Calculated properties

Compound	Symmetry	Case	Functional	Calculated E_gap [eV]
K2Li2SeTe	P4mm	-	HSE06	3.2
Cd5SSeTe3	Cm	+1.5% biaxial strain in the (001) plane	HSE06	1.2
CsCl-type YSb	Pm-3m	-	PBEsol	0.0
Co₉CuTiW	R3m	-	PBEsol+DMFT	0.0
Ca₃O₆Rh	Fm3̄m	-	PBEsol+DMFT	0.0
Al₈Mo₂W	C2/m	-	optPBE-vdW	0.0
ScAuIn5	P4/mmm	-1% uniaxial strain along [001]	HSE06	0.0
P₄Pb₃Pd	I4̄2m	-	HSE06	0.0
W2Ir4CuNi	P4/nmm	-	MGGAC	0.0
SrBiFeNbO6	R3	-	PBE0-1/3	4.1
Al₄Au₃IrTa₄	Amm2	pressurized to 10 GPa	r2SCAN	0.0
PtInSi	P4/nmm	+1.5% uniaxial strain along [110]	vdW-DF2	0.0